Computed values

At the RPBE level, a 3-atom Cu cluster on Ru(0001), with a full layer of H in fcc hollows (lowest form found, unreacted with the surface) (remark: the same calculation in r2SCAN+rVV10 missed its lab check; rests on an intact structure that is metastable against reacting with the surface) shows a ΔE for detaching one adatom to infinite separation on the surface of 0.83 eV.